First-principles data

Within r2SCAN+rVV10, the (001) face of germanium ditelluride (GeTe2) [C2/c] (outermost layer Te, subsurface Te) is found to have a work function φ of 5.2 eV.
Within r2SCAN, the (101) TiRuSi surface [Ima2] (outermost layer RuSi, subsurface TiRu) is found to have a work function φ of 4.7 eV.